Simulation summary

Formula; Symmetry; Functional; Remark; Result
orthorhombic In₂GaPAs₂; Imm2; DFT-PBEsol; -; "isotropic shear modulus μ (Hill approximation) 32.71 GPa; modulus of elasticity (Hill average) 83.64 GPa; VRH Poisson's ratio 0.279; Vickers hardness (empirical model) 4.939 GPa; polycrystalline longitudinal sound velocity 4.501 km s⁻¹; S-wave velocity of the polycrystalline material 2.494 km s⁻¹"
MgSn3Se4; Cmmm; DFT-PBEsol; -; "isotropic shear modulus μ (Hill approximation) 28.82 GPa; modulus of elasticity (Hill average) 74.11 GPa; VRH Poisson's ratio 0.286; polycrystalline longitudinal sound velocity 4.081 km s⁻¹; S-wave velocity of the polycrystalline material 2.235 km s⁻¹; elastic Debye temperature θD 253.5 K"
orthorhombic CuGaSTe; I2₁2₁2₁; DFT-PBEsol; -; "isotropic shear modulus μ (Hill approximation) 29.82 GPa; modulus of elasticity (Hill average) 78.10 GPa; VRH Poisson's ratio 0.309; polycrystalline longitudinal sound velocity 4.449 km s⁻¹; S-wave velocity of the polycrystalline material 2.337 km s⁻¹; elastic Debye temperature θD 276.6 K"
Hg2AgAlTe4; I-42m; DFT-PBEsol; -; "isotropic shear modulus μ (Hill approximation) 15.81 GPa; modulus of elasticity (Hill average) 42.51 GPa; C11 59.20 GPa; C12 39.13 GPa; C13 39.41 GPa; C33 56.46 GPa"
rhombohedral ordered AlP₀.₂₅As₀.₅Sb₀.₂₅; R3m; MACE-MPA-0 (machine-learned potential); -; "isotropic shear modulus μ (Hill approximation) 32.29 GPa; modulus of elasticity (Hill average) 84.79 GPa; C11 125.0 GPa; C12 52.93 GPa; C13 47.31 GPa; C33 134.8 GPa"
rhombohedral CsPbSb; R3m; PET-OMat-S (machine-learned potential); -; "isotropic shear modulus μ (Hill approximation) 7.59 GPa; modulus of elasticity (Hill average) 19.85 GPa; C11 30.90 GPa; C12 17.58 GPa; C13 9.69 GPa; C33 23.60 GPa"
monoclinic Ga₅AlNP₅; Cm; DFT-PBEsol; -; "isotropic shear modulus μ (Hill approximation) 51.75 GPa; modulus of elasticity (Hill average) 130.5 GPa; highest Γ-point phonon frequency of the simulation cell 534.1 cm^-1; VRH Poisson's ratio 0.261; Vickers hardness (empirical model) 7.814 GPa; polycrystalline longitudinal sound velocity 6.277 km s⁻¹"
rhombohedral LiSnAs; R-3m; SevenNet-0 (machine-learned potential); -; "isotropic shear modulus μ (Hill approximation) 14.20 GPa; modulus of elasticity (Hill average) 37.22 GPa; C11 60.07 GPa; C12 29.46 GPa; C13 19.31 GPa; C33 44.79 GPa"
monoclinic Zr₂TiS₃H₃Cl₃; Cm; MACE-MPA-0+D3(BJ) (machine-learned potential); -; "isotropic shear modulus μ (Hill approximation) 21.61 GPa; modulus of elasticity (Hill average) 56.34 GPa; VRH Poisson's ratio 0.303"
TiWInC; P-6m2; PET-OMAD-S (machine-learned potential); -; "isotropic shear modulus μ (Hill approximation) 84.50 GPa; modulus of elasticity (Hill average) 215.1 GPa; C11 266.0 GPa; C12 99.96 GPa; C13 106.7 GPa; C33 260.2 GPa"
rhombohedral FeNiF₆; R-3; PET-OMat-S (machine-learned potential); -; "isotropic shear modulus μ (Hill approximation) 39.25 GPa; modulus of elasticity (Hill average) 90.40 GPa; C11 84.48 GPa; C12 -4.24 GPa; C13 36.34 GPa; C33 113.2 GPa"
LiLu2NbO6; R3; MACE-MPA-0 (machine-learned potential); -; "isotropic shear modulus μ (Hill approximation) 56.84 GPa; modulus of elasticity (Hill average) 141.6 GPa; C11 215.7 GPa; C12 90.78 GPa; C13 46.19 GPa; C33 106.8 GPa"
ZrTeHI; R3m; DFT (LDA); -; "isotropic shear modulus μ (Hill approximation) 26.10 GPa; modulus of elasticity (Hill average) 64.45 GPa; C11 139.4 GPa; C12 33.76 GPa; C13 10.97 GPa"
monoclinic CdZn₂SeTe₂; P2; PET-OMAD-S (machine-learned potential); -; "isotropic shear modulus μ (Hill approximation) 25.19 GPa; modulus of elasticity (Hill average) 65.51 GPa; VRH Poisson's ratio 0.300; polycrystalline longitudinal sound velocity 3.722 km s⁻¹; S-wave velocity of the polycrystalline material 1.988 km s⁻¹; elastic Debye temperature θD 225.9 K"
rhombohedral Sc₂PbHfO₆; R3; SevenNet-0 (machine-learned potential); -; "isotropic shear modulus μ (Hill approximation) 55.53 GPa; modulus of elasticity (Hill average) 146.7 GPa; C11 244.0 GPa; C12 123.5 GPa; C13 85.55 GPa; C33 180.5 GPa"
rhombohedral Ti₂Mn₂Ru; R-3m; MACE-MPA-0 (machine-learned potential); doubtful: it relaxed to a cell whose proportions differ from the given one's by over 8%; "isotropic shear modulus μ (Hill approximation) 42.21 GPa; modulus of elasticity (Hill average) 116.9 GPa; C11 273.3 GPa; C12 116.0 GPa; C13 115.2 GPa; C33 280.8 GPa"
Ni2PdO4; Cmmm; SevenNet-0 (machine-learned potential); not the ground state; "isotropic shear modulus μ (Hill approximation) 41.13 GPa; modulus of elasticity (Hill average) 113.2 GPa; highest Γ-point phonon frequency of the simulation cell 524.0 cm^-1; VRH Poisson's ratio 0.376; polycrystalline longitudinal sound velocity 5.764 km s⁻¹; S-wave velocity of the polycrystalline material 2.573 km s⁻¹"
monoclinic Pb₂Ge₃C; Cm; PET-OMAD-S (machine-learned potential); -; "isotropic shear modulus μ (Hill approximation) 24.40 GPa; modulus of elasticity (Hill average) 64.11 GPa; VRH Poisson's ratio 0.314; polycrystalline longitudinal sound velocity 3.462 km s⁻¹; S-wave velocity of the polycrystalline material 1.803 km s⁻¹; elastic Debye temperature θD 208.9 K"
orthorhombic In₂Ga₂AsBi₃; Pmm2; PET-OMat-S (machine-learned potential); -; "isotropic shear modulus μ (Hill approximation) 17.54 GPa; modulus of elasticity (Hill average) 45.09 GPa; VRH Poisson's ratio 0.285; polycrystalline longitudinal sound velocity 2.998 km s⁻¹; S-wave velocity of the polycrystalline material 1.644 km s⁻¹; elastic Debye temperature θD 168.0 K"
monoclinic ordered BaZn₁.₅Cd₀.₅O₃; C2; MACE-MPA-0 (machine-learned potential); -; "isotropic shear modulus μ (Hill approximation) 40.67 GPa; modulus of elasticity (Hill average) 105.4 GPa; highest Γ-point phonon frequency of the simulation cell 514.7 cm^-1; enthalpy of mixing ΔH_mix from the Immm end members BaZn₂O₃ and BaCd₂O₃ 15.01 meV/atom; VRH Poisson's ratio 0.296; polycrystalline longitudinal sound velocity 4.692 km s⁻¹"
CaLaInSn; F-43m; PET-OMat-S (machine-learned potential); -; "isotropic shear modulus μ (Hill approximation) 10.12 GPa; modulus of elasticity (Hill average) 28.14 GPa; C11 43.49 GPa; C12 42.53 GPa; C44 31.45 GPa; VRH Poisson's ratio 0.391"
monoclinic ordered BeZn₀.₅Cd₀.₅Te₂; Pc; SevenNet-0 (machine-learned potential); -; "isotropic shear modulus μ (Hill approximation) 15.06 GPa; modulus of elasticity (Hill average) 40.77 GPa; VRH Poisson's ratio 0.354; polycrystalline longitudinal sound velocity 3.530 km s⁻¹; S-wave velocity of the polycrystalline material 1.678 km s⁻¹; elastic Debye temperature θD 186.4 K"
tetragonal TiIn; P4/mmm; PET-OMAD-S (machine-learned potential); -; "isotropic shear modulus μ (Hill approximation) 52.73 GPa; modulus of elasticity (Hill average) 134.1 GPa; C11 174.4 GPa; C12 50.72 GPa; C13 71.40 GPa; C33 143.1 GPa"
tetragonal CdSnSe₂; P4/mmm; PET-OMAD-S (machine-learned potential); -; "isotropic shear modulus μ (Hill approximation) 25.36 GPa; modulus of elasticity (Hill average) 66.85 GPa; highest Γ-point phonon frequency of the simulation cell 132.8 cm^-1; enthalpy of mixing ΔH_mix from the Fm-3m end members CdSe and SnSe 7.011 meV/atom; VRH Poisson's ratio 0.318; polycrystalline longitudinal sound velocity 3.767 km s⁻¹"
rhombohedral Nb₂Fe₃Sn₂; R3m; MACE-MPA-0 (machine-learned potential); -; "isotropic shear modulus μ (Hill approximation) 76.83 GPa; modulus of elasticity (Hill average) 203.9 GPa; C11 302.5 GPa; C12 149.8 GPa; C13 136.4 GPa; C33 314.8 GPa"
monoclinic ordered Ge₀.₇₅Sn₀.₂₅O₂; P2/m; DFT-PBEsol; -; "isotropic shear modulus μ (Hill approximation) 117.1 GPa; modulus of elasticity (Hill average) 298.3 GPa; VRH Poisson's ratio 0.274; polycrystalline longitudinal sound velocity 7.684 km s⁻¹; S-wave velocity of the polycrystalline material 4.289 km s⁻¹"
MgPt6Ag; Fm-3m; EAM (force field); -; "isotropic shear modulus μ (Hill approximation) 59.41 GPa; modulus of elasticity (Hill average) 164.7 GPa; C11 292.0 GPa; C12 214.4 GPa; C44 79.06 GPa; VRH Poisson's ratio 0.386"
tetragonal Ca₄AsPO; I4mm; PET-OMat-S+D3(BJ) (machine-learned potential); -; "isotropic shear modulus μ (Hill approximation) 45.24 GPa; modulus of elasticity (Hill average) 109.6 GPa; C11 139.8 GPa; C12 26.27 GPa; C13 30.61 GPa; C33 116.8 GPa"
orthorhombic ordered CdBeS₁.₅Se₀.₅; Pmm2; DFT-PBEsol; -; "isotropic shear modulus μ (Hill approximation) 30.57 GPa; modulus of elasticity (Hill average) 80.45 GPa; VRH Poisson's ratio 0.316; polycrystalline longitudinal sound velocity 5.066 km s⁻¹; S-wave velocity of the polycrystalline material 2.628 km s⁻¹"
KNaCdSn; F-43m; PET-MAD-S 1.6 (machine-learned potential); -; "isotropic shear modulus μ (Hill approximation) 13.55 GPa; modulus of elasticity (Hill average) 34.49 GPa; C11 45.69 GPa; C12 15.09 GPa; C44 12.50 GPa; VRH Poisson's ratio 0.273"
HgMgZn2SeTe3; Pm; DFT-PBEsol; -; "isotropic shear modulus μ (Hill approximation) 17.42 GPa; modulus of elasticity (Hill average) 46.25 GPa; highest Γ-point phonon frequency of the simulation cell 284.5 cm^-1; enthalpy of mixing ΔH_mix from the Amm2 end members HgZn₃SeTe₃ and HgMg₃SeTe₃ 16.53 meV/atom; VRH Poisson's ratio 0.328; polycrystalline longitudinal sound velocity 3.419 km s⁻¹"
triclinic BiSb₃Si₂O₁₀; P1; MACE-MPA-0+D3(BJ) (machine-learned potential); -; "isotropic shear modulus μ (Hill approximation) 41.91 GPa; modulus of elasticity (Hill average) 105.0 GPa; highest Γ-point phonon frequency of the simulation cell 1007 cm^-1; enthalpy of mixing ΔH_mix from the Cmc21 end members Bi₂SiO₅ and Sb₂SiO₅ -1.113 meV/atom; VRH Poisson's ratio 0.253; polycrystalline longitudinal sound velocity 4.622 km s⁻¹"